DFT results

Y4SeS2 in R-3m; BEEF-vdW; density of electronic states g(E) within roughly 0.2 eV on either side of the Fermi level: 0.548 states/eV per atom